Calculated properties

strontium titanium nickel arsenide (SrTiNiAs2) in I-4m2 / r2SCAN+rVV10 / mean atomic volume: 20.0 Å^3/atom
Au2In2Se3S in Pm / rVV10 / directionally averaged hole effective mass (harmonic mean): 0.476 m₀ / shear modulus (VRH average): 12.68 GPa / VRH Young's modulus: 32.51 GPa / Poisson's ratio from the Hill-averaged bulk and shear moduli: 0.282
La2Zn2AsSbO2 in P4mm, +2.4% biaxial strain in the (001) plane / GAM / strain energy per atom: 7.954 meV per atom / ⟨σ∥⟩ (tension positive): 2.710 GPa
rubidium strontium cadmium oxide (Rb2SrCd2O4) in C2/m / r²SCAN / crystal density: 5.067 g cm⁻³ / avg. NN distance rNN: 2.319 Å / a-axis length: 13.12 Å / cell parameter along the b axis: 3.798 Å / c-axis length: 9.303 Å / β (conventional cell): 129.3 °
Al4InNAs4 in Imm2 / r²SCAN / directionally averaged hole effective mass (harmonic mean): 0.366 m₀ / maximum zone-centre phonon frequency ω_max of the modelled cell: 713.8 1/cm / alloy formation enthalpy from the Imm2 parent compounds In5NAs4 and Al5NAs4: -23.68 meV per atom
strontium palladium selenide (Sr2PdSe) in R-3m / PBEsol / wavenumber of the lowest-lying optical phonon at the Brillouin zone centre (negative if imaginary): 83.49 1/cm
Zr3In intermetallic in P6_3/mmc / WC / enthalpy of formation: -0.27 eV per atom
B4P2BiSb in P-4m2 / PET-OMat-S (machine-learned potential) / second-order elastic constant C44: 106.1 GPa / Poisson's ratio from the Hill-averaged bulk and shear moduli: 0.177 / longitudinal sound velocity vl (polycrystalline): 6.348 km s⁻¹ / polycrystalline shear wave velocity: 3.977 km s⁻¹ / elastic Debye temperature θD: 525.2 K